ZnHgSeTe in Pmm2, +1% biaxial strain in the (100) plane; PBEsol; calculated band gap: 0.0 eV
VTiSi2 in Pmmm, at the lattice parameters of ZrTiSi2; LAK; calculated band gap: 0.0 eV
Pb3SeO6 in Cmcm, P = 3 GPa; r2SCAN+rVV10; calculated band gap: 2.2 eV
AlBN2 in C2/m, at 1.5 GPa; r2SCAN+rVV10; calculated band gap: 3.4 eV
AlIn3PAs3 in Pm, at 4.5 GPa; HSE06+D3(BJ); calculated band gap: 1.4 eV
zinc-blende ZrC in F-43m; PBE; calculated band gap: 0.5 eV
SiO2 (silicon(IV) oxide) in Ima2, +1.6% equibiaxial strain in (001); HSE06@PBE; calculated band gap: 7.4 eV [observed: unstrained SiO2 (amorphous, fused silica): band gap = 9.0 eV (298 K)]
CdZnTe2 in R3m, (0001) biaxial strain, ε∥ = +2%, ε⊥ = 0; LDA; calculated band gap: 0.7 eV
Nb4W3Mo in Pm, -4.5% equibiaxial strain in (001); PBEsol; calculated band gap: 0.0 eV
HfTiO4 (hafnium titanate) in P-4m2, at the lattice parameters of HfSnO4; LDA; calculated band gap: 2.1 eV [observed: HfTiO4 (orthorhombic, Pbcn): optical gap = 3.42 eV (film, annealed, indirect allowed transition, XPS Hf:Ti 0.38:0.62, optical absorption)]
Sn2S3Se in P2/m; HSEsol; calculated band gap: 1.5 eV
InAlO3 in I4/mcm; PBE; calculated band gap: 0.8 eV